First-principles data

| Compound | Space group | System | Theory | Remark | E<sub>b</sub>(solute–vacancy), with E<sub>b</sub> > 0 for attraction [eV] |
|---|---|---|---|---|---|
| Al3Sc | Pm-3m | Li migration by the vacancy mechanism, on Al's site, paired with a vacancy of Al | optB86b-vdW on r²SCAN geometries | not checked against measurements | -0.11 |
| NZr | Fm-3m, #225 | Si diffusion by exchange with a vacancy, N-site substitutional–vacancy pair, vacancy also on the N site | RPBE on r²SCAN geometries | not checked against measurements | 0.16 |
| CTa | Fm-3m, #225 | Mo diffusion by exchange with a vacancy, Ta-site substitutional–vacancy pair, vacancy also on the Ta site | PBEsol on r²SCAN geometries | not checked against measurements | 0.11 |
| AlNi | Pm-3m, #221 | Ru diffusion by exchange with a vacancy, Ni-site substitutional–vacancy pair, vacancy also on the Ni site | RPBE on r²SCAN geometries | not checked against measurements | 0.04 |
| TiAl3 | I4/mmm | La migration by the vacancy mechanism, on Al's site, paired with a vacancy of Al | DFT (r2SCAN) | not checked against measurements | 1.39 |
| TiN | Fm-3m | Pt migration by the vacancy mechanism, on N's site, paired with a vacancy of N | PBEsol on r²SCAN geometries | not checked against measurements | 0.05 |
| AlRu | Pm-3m, #221 | Sn diffusion by exchange with a vacancy, Al-site substitutional–vacancy pair, vacancy also on the Al site | RPBE on r²SCAN geometries | not checked against measurements; a structure wasn't relaxed in its final electronic state; the vacancy wasn't relaxed in its final electronic state | 0.33 |
| MoSi<sub>2</sub> | I4/mmm, #139 | W diffusion by exchange with a vacancy, Mo-site substitutional–vacancy pair, vacancy also on the Mo site | RPBE on r²SCAN geometries | not checked against measurements; may not be converged with the cell's size; a structure wasn't relaxed in its final electronic state | 0.04 |
| Al<sub>2</sub>Cu | I4/mcm, #140 | Mg diffusion by exchange with a vacancy, Al-site substitutional–vacancy pair, vacancy also on the Al site | PBEsol on r²SCAN geometries | not checked against measurements | 0.55 |
| NiSi | Pnma, #62 | Co diffusion by exchange with a vacancy, Ni sublattice, paired with V_Ni, lattice parameters b < a < c | PBEsol on r²SCAN geometries | not checked against measurements | 0.05 |
| CTi | Fm-3m, #225 | Cu diffusion by exchange with a vacancy, C-site substitutional–vacancy pair, vacancy also on the C site | RPBE on r²SCAN geometries | not checked against measurements | 0.10 |
| Si<sub>2</sub>W | I4/mmm, #139 | La diffusion by exchange with a vacancy, Si-site substitutional–vacancy pair, vacancy also on the Si site | RPBE on r²SCAN geometries | not checked against measurements; may not be converged with the cell's size | 2.44 |
| TaSi2 | P6222 | Cu migration by the vacancy mechanism, on Si's site, paired with a vacancy of Si | optB86b-vdW on r²SCAN geometries | not checked against measurements | -0.12 |
| HfN | Fm-3m, #225 | Si diffusion by exchange with a vacancy, Hf-site substitutional–vacancy pair, vacancy also on the Hf site | PBEsol on r²SCAN geometries | not checked against measurements | 0.21 |
| CW<sub>2</sub> | P-31m, #162 | Ti diffusion by exchange with a vacancy, W-site substitutional–vacancy pair, vacancy also on the W site | DFT (r2SCAN) | not checked against measurements | 0.04 |
| CW | P-6m2, #187 | Ag diffusion by exchange with a vacancy, W-site substitutional–vacancy pair, vacancy also on the W site | DFT (r2SCAN) | not checked against measurements | 1.07 |